Simulation summary

At the r²SCAN+rVV10 level, MgIBr (space group P3m1) shows a net magnetic moment of 0.00 μB/atom.
According to r²SCAN, AgBr (space group Cmmm) has a net magnetic moment of 0.00 μB/atom.
According to r²SCAN+rVV10, Cu<sub>2</sub>C<sub>6</sub>N<sub>5</sub>H<sub>4</sub>Br (space group Cc) has a net magnetic moment of 0.00 μB/atom.
At the r²SCANh level, Cl<sub>6</sub>Mg<sub>2</sub>Sr (space group P-31m) shows a net magnetic moment of 0.00 μB/atom.